Computed values

1. hexagonal Ga2 Ge1 Ni3 in P6/mmm, spin-orbit: if heavy: r²SCAN ρ(300 K) for 8 nm × 8 nm wire (r2SCAN, SOC-corrected where applicable) 10.7 micro-ohm cm
2. hexagonal B1 Be1 Sc2 Se1 in P-6m2, spin-orbit: if heavy: r²SCAN ρ(300 K) for 8 nm × 8 nm wire (r2SCAN, SOC-corrected where applicable) 46.3 micro-ohm cm
3. Ti<sub>2</sub>GaC MAX phase, spin-orbit: if heavy: r²SCAN ρ(300 K) for 8 nm × 8 nm wire (r2SCAN, SOC-corrected where applicable) 19.2 micro-ohm cm
4. tetragonal La3 O4 P2 Ru2 in I4/mmm, spin-orbit: if heavy: r²SCAN ρ(300 K) for 8 nm × 8 nm wire (r2SCAN, SOC-corrected where applicable) 36.0 micro-ohm cm